Calculated properties

A neutral silver monovacancy (V_Ag) in AgAuSn (F-43m, No. 216) (24-atom cell) was studied in mBEEF, where its N(E) within ~0.4 eV of EF equals 0.393 states/eV per atom.
Within r2SCAN+SOC, WTi3Mo2C6 (C2/m, No. 12) is found to have a N(E) within ~0.4 eV of EF of 0.316 states/eV per atom.
Neutral sulfur on the selenium site (S_Se) in a sheet of NbWS3Se (36-atom cell) was studied in HISS, where its N(E) within ~0.4 eV of EF equals 0.265 states/eV per atom.
Si substituting for Ge in V6SnGe (Pm-3) (1 in 4) was studied in r2SCAN+D3(BJ), where its N(E) within ~0.4 eV of EF equals 1.206 states/eV per atom.
Pt5Cu6Zn (Immm, No. 71) was studied in DFT (PBEsol), where its N(E) within ~0.4 eV of EF equals 0.649 states/eV per atom, its Voigt–Reuss–Hill shear modulus equals 66.63 GPa, its Young's modulus E in the Hill approximation equals 180.9 GPa, its ν_VRH equals 0.357, its polycrystalline longitudinal sound velocity equals 4.474 km/s and its aggregate shear-wave velocity VS equals 2.107 km/s.
Within DFT (PBEsol), a neutral Pu-on-Sr antisite in SrPuO4 (R-3m) (24-atom cell) (remark: doubtful) is found to have a N(E) within ~0.4 eV of EF of 0.760 states/eV per atom and a spin polarisation near the Fermi level of 100 %.
Within r2SCAN meta-GGA, a niobium substitutional on molybdenum (Nb_Mo) (site 2 of 2) in TiMoC (R3m, No. 160) (1 in 8) is found to have a N(E) within ~0.4 eV of EF of 0.727 states/eV per atom.
A lead substitutional on tin (Pb_Sn) in MgTi4SnC2 (P-6m2, No. 187) (1 in 4) was studied in DFT (PBEsol), where its N(E) within ~0.4 eV of EF equals 0.596 states/eV per atom.